CHOH* on CO-precovered Ir(111), 3.9 CO nm⁻² (1.03 nm² cell) was studied in rev-vdW-DF2, where its shortest bond from adsorbate C to surface Ir equals 1.91 Å, its C-H bond length within the adsorbate equals 1.10 Å, its C-O bond length within the adsorbate equals 1.31 Å and its O-H bond length within the adsorbate equals 0.99 Å.
Within LC-ωPBE-D3(BJ)/SMD//B3LYP-D4 with no outer waters, the reaction [Mo(H2O)6]³⁺ + C2O4²⁻ ⇌ [Mo(C2O4)(H2O)4]⁺ + 2 H2O in aqueous solution (ligand, in any protonation state: oxalate) (remark: the same calculation in ωB97M-V/SMD missed its lab check; the method's mean absolute error on like measurements is 10.4 log units) is found to have a log10 of the binding constant at 25 °C of 24.0.
An N atom (bonded to 2 C and Si) of intact adsorbed SiMe2(NMe2)2 on bare, unpassivated (001) surface of the monoclinic polymorph of HfO2 (coverage 0.95 per nm²) was studied in PBEsol ΔSCF on r²SCAN+rVV10 geometries (remark: not checked against measurements; the surface is metastable, as it has a lower form; a bond of the surface opens), where its core-level N 1s binding-energy shift (relative to N bonded to 2 C and Si in gaseous SiMe2(NMe2)2) equals 0.42 eV.
A Ga atom (in C2H6Ga; bonded to 2 C, and to 2 O of the surface) of the adsorbed product of the step O-H* + GaMe3 → O-GaMe2* + CH4 on hydroxyl-covered monoclinic ZrO2(-111) with a bridging OH density of 4.5 × 10¹⁴ cm⁻² (coverage 0.75 per nm²) was studied in PBEsol ΔSCF on r²SCAN+rVV10 geometries (remark: not checked against measurements; the product may have lower forms), where its core-level Ga 2p3/2 binding-energy shift (relative to Ga bonded to 3 C in gaseous GaMe3) equals -1.88 eV.
Within r²SCAN+rVV10, a shorted capacitor of polar (Pca21) Hf0.5Zr0.5O2 (111) between Ir(111) electrodes (6 cation planes thick, ordered alloy, fcc Ir strained to fit the film, abrupt single-domain model, polarization counted from cubic fluorite, with 1/2 O added for each outermost cation at its top interface, polarized away from the top interface, at the interface that the polarization points away from) (remark: not checked against measurements) is found to have a distance from the film's outermost cations to the electrode's first plane of 3.41 Å, a buckling of the electrode's first plane of 0.17 Å, a Bader charge of the nearer half of the electrode of 4.20 e/nm², a mean Bader charge of the film's outermost O of -1.13 e and a greatest height of the film's O beyond its outermost cations of 2.22 Å.
the reactant complex (RC) for HfI4 + HN(CH3)2 → Hf(N(CH3)2)I3 + HI (protolysis, gas phase) (singlet) was studied in ωB97M-V//ωB97X-D3(BJ) (remark: not checked against measurements), where its enthalpy at 298 K relative to the separated reactants equals -103.1 kJ/mol.
Within DFT-r2SCAN, an O atom (bonded to 2 In and 1 Zn; to 2 In and 2 Zn without the defect; 2.39 Å from the defect) at an O vacancy with one H 4.2 Å away (charge -1; as H on metal; the missing O was bonded to 2 In and 1 Zn; the metals nearest to the vacant site are In at 1.6 Å, In at 1.8 Å, Zn at 2.2 Å, Zn at 2.6 Å and In at 3.4 Å) in amorphous InGaZnO4 of low density (5.24 g/cm³) (remark: not checked against measurements; a learned potential made the glass; metals trap two of the electrons, and in HSE06 such forms are almost never as stable as charge +1; without the cell's charged background, about 0.2 eV higher per unit of positive charge; with the core hole its sign may differ) is found to have an initial-state O 1s binding-energy shift (relative to its element's mean in the defect-free film) of -0.32 eV and an initial-state O 1s binding-energy shift (relative to the same atom without the defect) of -0.32 eV.
wurtzite GaN with Be on 16.7% of the cation sites and Hf on 16.7% of the cation sites (stress-free, one quasi-random Ga32Be8Hf8N48 cell, single domain) was studied in DFT-r2SCAN (remark: not checked against measurements), where its piezoelectric constant e33 equals 1.80 C/m², its piezoelectric constant e31 equals -0.46 C/m², its piezoelectric constant e15 equals -0.15 C/m² and its piezoelectric constant e31,f of a clamped film equals -1.22 C/m².
The removal of one surface atom as H2O(g) on 3.3 HCl nm⁻² on initially bare hexagonal La2O3(0001) (1.20 nm² cell) was studied in HSE06//r²SCAN+rVV10 (remark: not checked against measurements; a rebuilt layer, which a real surface needn't reach; an upper bound), where its removal energy (at the easiest site found, with any ligands taken from the surface) equals 1.06 eV.
Within r²SCAN with semicore states, an O atom (bonded to 4 In at 2.12 to 2.63 Å) in amorphous In-Zn oxide (In:Zn = 5:1) (defect-free, quenched sample 4) (remark: such values missed their lab check; a learned potential made the glass) is found to have a quadrupole coupling C_Q of ¹⁷O of 3.17 MHz.
Within DFT-PBEsol, the band of the Si-O stretch of OH bonded to Si (mixed with the bend of OH bonded to Si; motion of the slab's own bonds; the higher in wavenumber of 2 such; one mode per cell) at the reacting site after the step O-H* + SiCl4 → O-SiCl3* + HCl on amorphous SiO2 with 4.1 OH/nm² (1.5 nm² cell) (remark: not checked against measurements; one small patch, and a learned potential made the glass; another conformer than in r2SCAN+rVV10; the product may have lower forms; less sure, as it couples to atoms that were held) is found to have an infrared intensity (per cell, field normal to the surface) of 0.0 km/mol.
Within r²SCAN with semicore states, an O atom (bonded to 2 In and 1 Ga at 1.84 to 2.17 Å) (the higher in coupling of 2 such) in a-In–Ga–Zn–O with cation ratio In:Ga:Zn = 4:1:1 (defect-free, quenched sample 6) (remark: such values missed their lab check; a learned potential made the glass) is found to have a quadrupole coupling C_Q of ¹⁷O of 5.91 MHz.
CF* on Rh(100) was studied in rev-vdW-DF2, where its net Bader charge on the adsorbate equals -0.43 e, its work function change on adsorption (one adsorbate per 1.16 nm²) equals 0.14 eV and its highest harmonic wavenumber of the adsorbate equals 977 cm-1.
The band of the symmetric Hf-Cl stretch of Cl bonded to Hf (one mode per cell) at the reacting site after the step HfCl4 → HfCl3* + Cl* on m-WO3(001) surface without adsorbates (1.1 nm² cell) was studied in r²SCAN+rVV10 (remark: the product may have lower forms), where its mean length of the stretching bonds equals 2.301 Å and its Cartesian force constant between the bond's two atoms (along the bond) equals 16.0 eV/Å².
InMe3 adsorbed on amorphous Ta2O5 with 4.7 OH per nm² (coverage 0.79 per nm², intact) was studied in RPBE-D3//r²SCAN+rVV10 (remark: not checked against measurements; partly dissociated, with a bond stretched by over 18%; distant slab atoms move, so it may depend on the cell's size; one small patch, and a learned potential made the glass; the surface is metastable, as it has a lower form), where its adsorption energy (negative if bound) equals -1.23 eV.
An Er_Mg center in cubic CdMg3Te4 in P-43m, cubic (an ordered alloy) was studied in DFT-HSE06 (remark: the carriers may be the host's own; this method missed its lab check), where its highest stable charge equals 1 e.